{"compound": "single water molecule incorporated molecularly or as two hydroxyl groups in amorphous indium gallium zinc oxide (In:Ga:Zn = 1:2:1)", "system": "at a site beside a void where it rests at charge 0 as two hydroxyls, with O bonded to Ga at 1.92 Å, Ga at 2.03 Å, and O bonded to Ga at 1.92 Å, Ga at 2.03 Å", "method": "HSE06 (relaxed in HSE06)", "remark": "a learned potential made the glass; not checked against measurements, and a related check on crystals missed; one site in one model; includes a lasting rearrangement of the glass", "energy of the dissociated state (two OH groups) relative to the molecular state [eV]": -0.46}
{"compound": "single water molecule incorporated molecularly or as two hydroxyl groups in amorphous indium gallium zinc oxide (In:Ga:Zn = 4:2:3)", "system": "at a site beside a void where it rests at charge 0 as two hydroxyls, with O bonded to Zn at 1.93 Å, Ga at 1.96 Å, and O bonded to Ga at 1.92 Å, Zn at 1.97 Å, In at 2.44 Å", "method": "HSE06 (relaxed in HSE06)", "remark": "a learned potential made the glass; not checked against measurements, and a related check on crystals missed; one site in one model", "energy of the dissociated state (two OH groups) relative to the molecular state [eV]": -0.84}
{"compound": "one added water molecule (whole or as two hydroxyls) in amorphous In-Zn oxide (In:Zn = 2:1)", "system": "at a site beside a void where it rests at charge 0 as two hydroxyls, with O bonded to Zn at 1.94 Å, In at 2.24 Å, and O bonded to Zn at 2.10 Å, In at 2.21 Å, In at 2.25 Å", "method": "hybrid DFT (HSE06)", "remark": "a learned potential made the glass; not checked against measurements, and a related check on crystals missed; one site in one model; includes a lasting rearrangement of the glass", "energy of the dissociated state (two OH groups) relative to the molecular state [eV]": -1.38}
{"compound": "one added water molecule (whole or as two hydroxyls) in amorphous In-Zn oxide (In:Zn = 5:1)", "system": "at a site beside a void where it rests at charge 0 as two hydroxyls, with O bonded to In at 2.25 Å, In at 2.33 Å, In at 2.36 Å, and O bonded to In at 2.18 Å, In at 2.28 Å, In at 2.35 Å", "method": "hybrid DFT (HSE06)", "remark": "a learned potential made the glass; not checked against measurements, and a related check on crystals missed; one site in one model", "energy of the dissociated state (two OH groups) relative to the molecular state [eV]": -1.21}
{"compound": "one added water molecule (whole or as two hydroxyls) in amorphous In-Ga-Zn oxide (In:Ga:Zn = 1:3:6)", "system": "at a site beside a void where it rests at charge 0 as two hydroxyls, with O bonded to Ga at 1.86 Å, Ga at 1.90 Å, and O bonded to Zn at 1.97 Å, Zn at 2.04 Å, Zn at 2.07 Å", "method": "hybrid DFT (HSE06)", "remark": "a learned potential made the glass; not checked against measurements, and a related check on crystals missed; one site in one model", "energy of the dissociated state (two OH groups) relative to the molecular state [eV]": -1.10}